{"compound": "RbMn3(CO3)4", "space_group": "R32", "method": "r2SCAN+U", "computed whole band gap of the insulating spin [eV]": 4.80}
{"compound": "Ti3Ni2Ru", "space_group": "P4/mmm", "method": "r2SCAN meta-GGA", "mean Bader charge (Ti) [e]": 1.35, "mean Bader charge (Ni) [e]": -1.26, "mean Bader charge (Ru) [e]": -1.53}
{"compound": "YNi2Ga3", "space_group": "P6/mmm", "method": "r2SCAN meta-GGA", "electrons per atom (filled shells, Ga 4p)": 2.4, "band centre from the Fermi level (filled shells, Ga 4p) [eV]": -3.62}
{"compound": "V3MoS6", "space_group": "P6322", "method": "HSE06 hybrid DFT", "sizes of the largest moments within atomic spheres (V) [μB]": 1.37, "sizes of the largest moments within atomic spheres (Mo) [μB]": 0.69}